DFT results

BaBe₂N₂ (No. 140), neutral nitrogen self-interstitial, 30-site supercell, all Δμ = 0 relative to the elemental phases | DFT-HSE06 (remark: doubtful: it includes the strain energy of another functional's geometry) | defect formation energy: 1.84 eV
beta-W, substitutional lead dopant (12-fold site), 1 in every 32 substituted | optB86b-vdW (remark: doubtful: it includes the strain energy of another functional's geometry) | substitution energy: 3.37 eV
Al4AsSb3 (P3m1), (11-20) surface, 8.5 Å film | MACE-MPA-0 (machine-learned potential) | surface energy: 0.44 J/m2
ScPt₁₂Sn₃ (No. 123) | DFT-r2SCAN | lattice constant a: 4.010 Å | lattice constant c: 16.08 Å
SrLaO (No. 2), neutral vacant lanthanum site (site 2 of 2), 36-atom host supercell | DFT-r2SCAN | density of states within about 0.4 eV of the Fermi level: 0.800 states/eV per atom
ordered In₀.₄Al₀.₆Sb (No. 44), (010) facet, t_film = 11.1 Å | DFT-PBEsol | ionization energy: 4.74 eV
Hf₂Au₈Zn (No. 12), neutral zinc self-interstitial, 33-atom host supercell | DFT-HSE06 | density of states within about 0.4 eV of the Fermi level: 0.282 states/eV per atom
cubic Mg₂Ge, bromine substituting for germanium, 1 in every 16 substituted | r2SCAN+D3(BJ) | computed gap between filled and empty levels: 0.000 eV
ordered Mg₀.₁₂₅Cd₀.₈₇₅O (No. 156), copper substituting for cadmium (site 2 of 3), 1 in every 21 substituted | DFT-HSE06 (remark: doubtful: it includes the strain energy of another functional's geometry) | substitution energy: 1.49 eV
InTaO₄ (No. 12), tungsten substituting for tantalum, 1 in every 6 substituted | DFT-PBEsol (remark: doubtful: two programs disagree under PBEsol) | largest spin moment on one atom: 0.359 μB
ordered InAs₀.₅Sb₀.₅ (No. 26), (110) facet, t_film = 11.6 Å | HSEsol | ionization energy: 5.10 eV
Zr₄Ag₃ (No. 139) | DFT (LDA) (remark: doubtful: it includes the strain energy of another functional's geometry) | energy of formation: -0.11 eV/atom
MgInCl3 (Pm-3m), neutral Cl vacancy, 40-atom cell | DFT (LDA) | computed widest gap near the Fermi level: 2.587 eV | computed gap between filled and empty levels: 0.000 eV
HfZrCTe (No. 186), iodine substituting for tellurium, 1 in every 8 substituted | PET-MAD-S 1.6 (machine-learned potential) | substitution energy: 0.96 eV
PdAsS (No. 198) | r2SCAN+SOC | density of states within about 0.4 eV of the Fermi level: 0.426 states/eV per atom
RbLi₂BiCl₆ (No. 148), (112̄0) facet, t_film = 9.9 Å | DFT-PBEsol (remark: doubtful: the cell's symmetry or starting geometry may have kept it from a lower structure) | computed smallest direct gap: 3.287 eV
Co₂ZrSi₂ (No. 139), cadmium substituting for zirconium, 1 in every 5 substituted | DFT-r2SCAN | substitution energy: 3.76 eV
LiNbCoAl (No. 216) | DFT-HSE06 | computed widest gap near the Fermi level: 0.967 eV | computed gap between filled and empty levels: 0.967 eV
MgSnCoF6 (P312), (11-20) surface, 10.6 Å film | PBEsol+DMFT | largest lasting moment of a d shell in the paramagnet: 2.939 μB | largest instantaneous moment of a d shell: 2.950 μB
LaPdAs (P63/mmc), (11-20) surface, 8.7 Å film | DFT-r2SCAN | ionization energy: 3.53 eV
Ge₉Si₅ (No. 8), aluminum substituting for germanium (site 2 of 9), 1 in every 27 substituted | DFT-PBEsol | substitution energy: 0.42 eV
Rb₂CuTaSe₄ (No. 70), (010) facet, t_film = 6.9 Å | optB88-vdW | electron affinity: 2.63 eV
RhCo₈ (No. 139), (100) facet, t_film = 11.2 Å | DFT-r2SCAN | work function: 4.46 eV
TiMo₃Ga₂C₂ (No. 156), (112̄0) facet, t_film = 6.1 Å | PET-MAD-S 1.6 (machine-learned potential) | surface energy: 2.43 J/m2
Co₃Ni₂O₈ (No. 12), (100) facet, t_film = 8.9 Å | DFT-PBEsol (remark: doubtful) | work function: 5.53 eV
Ti₇Co₆ (No. 166), (101̄1) facet, t_film = 8.3 Å | DFT-r2SCAN | work function: 3.77 eV
Ti3Nb2C4 (C2/m), Si substituting for C (next to 1 Nb and 5 Ti), 1 in 12 | DFT-HSE06 | density of states within about 0.4 eV of the Fermi level: 0.289 states/eV per atom
Si₈C₇Ge (No. 216), neutral silicon-on-carbon antisite (site 1 of 2), 64-site supercell, all Δμ = 0 relative to the elemental phases | DFT-r2SCAN | defect formation energy: 2.48 eV
TiAl3-type TaPd₃, rhenium substituting for palladium (site 2 of 2), 6.67% Re doping | r2SCAN+SOC | density of states within about 0.4 eV of the Fermi level: 0.522 states/eV per atom
ordered In₀.₁₂₅Ga₀.₃₇₅Al₀.₅P (No. 1) | DFT (LDA) | computed widest gap near the Fermi level: 1.364 eV | computed gap between filled and empty levels: 1.364 eV
Mn2FePtNi4 (Cmmm) | DFT (LDA) (remark: doubtful: it includes the strain energy of another functional's geometry) | energy of mixing from Mn3PtNi4 and Fe3PtNi4 in the Cmmm structure: 25.65 meV/atom
KRbCoF₆ (No. 216) | WC (remark: doubtful: it includes the strain energy of another functional's geometry) | energy of mixing from Rb2CoF6 and K2CoF6 in the Fm-3m structure: 49.27 meV/atom